- Q³ α-cristobalite SiO₂(101) surface (4.9 SiOH nm⁻²), band of the O-H stretch of weakly hydrogen-bonded OH bonded to Si and Y (one mode per cell) at the reacting site after the step Y-O-H* + HfCl4 → Y-O-HfCl3* + HCl (earlier: YCp3 binds at O-H and loses Cp as CpH, then H2O replaces the grafted group's Cp with OH, releasing CpH (twice)), lateral cell size 1.6 nm²: rev-vdW-DF2 (remark: one OH had gained or lost an atom beforehand, which the equation doesn't show; the product may have lower forms) mean length of the stretching bonds 0.983 Å